First-principles data

compound  space group  method  theoretical band gap [eV]
Sr2MgSn6  P-3m1  DFT (r2SCAN)  0.00
AgBaCl₈Sr₂  P-1  hybrid DFT (HSE06)  1.60